Simulation summary

Mn3NiIr4 in Pmmm, No. 47, (010) surface, top layer MnNiIr2, then Mn2Ir2 and, on the other side, top layer Mn2Ir2, then MnNiIr2 by r2SCAN => average surface energy 2.81 J/m2, average isotropic surface stress (positive = tensile) 2.0 N/m
Cu2Cr3TaS8 in R-3m, No. 166, (01-12) surface, top layer Cu, then Cr2S4 and, on the other side, top layer CrTaS4, then Cu by r2SCAN => average surface energy 0.73 J/m2, average isotropic surface stress (positive = tensile) -0.2 N/m
YbTl in Pm-3m, No. 221, (100) surface, top layer Yb, then Tl and, on the other side, top layer Tl, then Yb by r2SCAN => average surface energy 0.96 J/m2, average isotropic surface stress (positive = tensile) 0.3 N/m
BaNbO3 in P6_3/mmc, No. 194, (10-11) surface, top layer BaO3, then BaO and, on the other side, top layer BaO, then Nb by r2SCAN => average surface energy 1.00 J/m2, average isotropic surface stress (positive = tensile) 0.5 N/m
C45H27EuO6 in P1, No. 1, (01-1) surface, top layer H, then H (out of H2C), 2 C (out of 3 C), H, 2 C, H2C (out of H3C) and 2 C and, on the other side, top layer H (out of H3C), then H, C, C (out of 3 C), H, HC (out of H2C) and HC by r²SCAN+rVV10 => average surface energy 0.080 J/m2, average isotropic surface stress (positive = tensile) 0.0 N/m
ErMgPd in P-62m, No. 189, (0001) surface, top layer Er3Pd, then Mg3Pd2 and, on the other side, top layer Mg3Pd2, then Er3Pd by r2SCAN => average surface energy 1.15 J/m2, average isotropic surface stress (positive = tensile) 0.6 N/m
Mg4PdPt2Ag in R-3m, No. 166, (0001) surface, top layer Ag, then Mg and, on the other side, top layer Mg, then Pt by r2SCAN => average surface energy 1.18 J/m2, average isotropic surface stress (positive = tensile) 1.3 N/m
La2RhAl3 in P6_3/mmc, No. 194, (10-11) surface, top layer Al, then Rh and, on the other side, top layer La, then La and 2 Al by r2SCAN => average surface energy 1.21 J/m2, average isotropic surface stress (positive = tensile) 1.5 N/m